Computed values

r²SCAN run on silver orthothiophosphate (Pmn2₁), under +4.5% shear between [001] and [010] finished: directionally averaged hole effective mass (harmonic mean) = 0.946 m_0, E_strain = 1.601 meV per atom, shear component of the stress tensor = 0.524 GPa
PBEsol run on Rb₂AgTlF₆ (C2/m), -2% [100] uniaxial strain (remark: doubtful) finished: directionally averaged hole effective mass (harmonic mean) = 1.741 m_0
PBEsol run on Rb2AgRhF6 (Fm-3m) (remark: doubtful) finished: directionally averaged hole effective mass (harmonic mean) = 6.779 m_0
r²SCAN run on CaZnSe₂ (I4̄2d) finished: directionally averaged hole effective mass (harmonic mean) = 0.611 m_0
r²SCAN run on In₂HfBr₂I₄ (C2/m), biaxially strained by +3% in the (100) plane (remark: doubtful) finished: directionally averaged hole effective mass (harmonic mean) = 0.962 m_0
r²SCAN run on MgZnGa₂Al₂O₈ (Imm2), biaxially strained by -1.5% in the (001) plane (remark: doubtful) finished: directionally averaged hole effective mass (harmonic mean) = 1.677 m_0
AM05 run on Cs₃K₂AgSb₂ (R3̄m) (remark: doubtful) finished: directionally averaged hole effective mass (harmonic mean) = 1.213 m_0
r²SCAN+D3(BJ) run on C₃IN (P2₁/m) finished: directionally averaged hole effective mass (harmonic mean) = 2.088 m_0
HSE06 run on KCuBi2O2Se2 (P-4m2) (remark: doubtful) finished: directionally averaged hole effective mass (harmonic mean) = 0.659 m_0
LDA run on Sb3NbO7 (C2221) finished: directionally averaged hole effective mass (harmonic mean) = 0.936 m_0
mBEEF run on Ca2HfS4 (Pbam), on the lattice of Sr2HfS4 finished: directionally averaged hole effective mass (harmonic mean) = 0.798 m_0
LDA run on Al₂TeO₆ (P3̄1m), biaxially strained by -3% in the (112̄0) plane finished: directionally averaged hole effective mass (harmonic mean) = 0.956 m_0
mTASK run on carbon diselenide (P4₂/mnm), 1 GPa (remark: doubtful) finished: directionally averaged hole effective mass (harmonic mean) = 0.771 m_0
PBEsol+D3(BJ) run on copper cyanide (P6mm), constrained to the AuCN lattice (remark: doubtful: it relaxed to a cell whose proportions differ from the given one's by over 8%) finished: directionally averaged hole effective mass (harmonic mean) = 2.374 m_0
r²SCAN run on K₄Ta₃NbO₁₂ (Im3̄m) (remark: doubtful) finished: directionally averaged hole effective mass (harmonic mean) = 1.471 m_0
PBEsol run on CdAlInS₂Te₂ (C2) finished: directionally averaged hole effective mass (harmonic mean) = 0.295 m_0